First-principles data

Within r2SCAN + SOC, BiSb3S6 (P21/m) is found to have a VB spin splitting of 0.00 meV, a k-linear spin-splitting coefficient of the valence band of 0.00 eV Å, a magnitude of the conduction-band spin splitting of 0.00 meV and a spin-splitting parameter α of the conduction band of 0.00 eV Å.

Within r2SCAN + SOC, Na₃RbS₂ (C2/m, #12) is found to have a VB spin splitting of 0.00 meV, a k-linear spin-splitting coefficient of the valence band of 0.00 eV Å, a magnitude of the conduction-band spin splitting of 0.00 meV and a spin-splitting parameter α of the conduction band of 0.00 eV Å.